1. monoclinic Ta2PtPd4 in C2/m, no. 12: DFT-HSE06 density of states within about 0.2 eV of the Fermi level 0.342 states/eV per atom
2. rhombohedral MoPd2(0001) slab in R-3m, no. 166, 13.5 Å film: rVV10 work function 4.57 eV
3. orthorhombic Al3In5O12 in Imm2, no. 44: HSEsol (remark: doubtful: it includes the strain energy of another functional's geometry) energy of mixing from Al2O3 and In2O3 in the P63/mmc structure 142.6 meV/atom
4. geikielite (magnesium titanate), Au-for-Mg substitution, 1 in 8: AM05 (remark: doubtful: it includes the strain energy of another functional's geometry) substitution energy 7.48 eV
5. tetragonal BiSeO in I4/mmm, no. 139, N-for-O substitution, 1 in 10: HLE16 theoretical widest gap near the Fermi level 0.970 eV, theoretical gap between filled and empty levels 0.000 eV
6. trigonal Ru2Ni5Ge2Si2 in P3m1, no. 156: TPSS density of states within about 0.4 eV of the Fermi level 0.581 states/eV per atom
7. triclinic Hf2NiP in P-1, no. 2, Se-for-P substitution, 1 in 8: BEEF-vdW density of states within about 0.4 eV of the Fermi level 0.640 states/eV per atom
8. monoclinic ZrTi4Ir(010) slab in C2/m, no. 12, 6.7 Å film: HSE12 work function 4.22 eV
9. Si4Ge3Sn in Cmm2, Co substituting for Si (next to 1 Ge, 2 Si and 1 Sn), 1 in 16: r2SCAN+rVV10 net spin moment of the cell 1 μB, largest spin moment on one atom 1.080 μB
10. Ca2Ag6Zn in P-3m1, Cu substituting for Ag, 1 in 18: r2SCAN+rVV10 density of states within about 0.4 eV of the Fermi level 0.346 states/eV per atom
11. cubic MgPd2Ga in Fm-3m, no. 225, Al-for-Mg substitution, 1 in 8: DFT-PBEsol density of states within about 0.4 eV of the Fermi level 0.392 states/eV per atom
12. monoclinic BaW2O6 in C2/m, no. 12, Nb-for-W substitution, 1 in 8: DFT-r2SCAN (remark: doubtful) substitution energy -1.99 eV